Computed values

crystal; space group; system; theory; remark; result
TiAg; Pmma; +2.4% biaxial strain in the (010) plane; EAM (force field); -; "energy relative to the unstrained cell 11.31 meV/atom; mean in-plane stress, positive in tension 4.200 GPa"
AlRhTi2; #123; -; N12; -; formation energy -0.56 eV per atom
In4SSe5; #8; -2.4% [010] uniaxial strain; rVV10; without LO-TO splitting; highest zone-center phonon frequency 265 cm⁻¹
TaNb3AsBi3; Pmm2; +2.4% uniaxial strain along [010], other dimensions held; r2SCAN+SOC; -; density of states within about 0.2 eV of the Fermi level 0.282 states/eV per atom
Ag2GeSe4Si; #42; -; r²SCAN; -; formation energy -0.26 eV per atom
ZnMg4Se2Te3; I-4m2; -; MACE-MPA-0 (machine-learned potential); -; "shear modulus (Hill average) 15.97 GPa; Young's modulus (Hill average) 42.53 GPa; elastic constant C11 68.11 GPa; elastic constant C12 22.39 GPa; elastic constant C13 35.43 GPa; elastic constant C33 55.51 GPa"
CuHf2Ir; #225; -; r²SCAN; -; volume 17.1 Å³ per atom
GaLaSi; #47; -; GGA-PBEsol; -; formation energy -0.76 eV per atom